1. BN in F-43m, Pt on B's site: r2SCAN meta-GGA nearest-neighbor Pt-N distance (charge state +3) 1.85 Å, off-center displacement of Pt (charge state +3) 0.05 Å, nearest-neighbor Pt-N distance (charge state +2) 1.85 Å, off-center displacement of Pt (charge state +2) 0.05 Å, nearest-neighbor Pt-N distance (charge state 0) 1.89 Å, off-center displacement of Pt (charge state 0) 0.01 Å
2. Si2CN4 in Aea2, Pt on Si's site: HSE06 hybrid DFT nearest-neighbor Pt-N distance (charge state -2) 2.06 Å, off-center displacement of Pt (charge state -2) 0.63 Å, nearest-neighbor Pt-N distance (charge state -3) 2.04 Å, off-center displacement of Pt (charge state -3) 0.92 Å, nearest-neighbor Pt-N distance (charge state -4) 1.97 Å, off-center displacement of Pt (charge state -4) 1.00 Å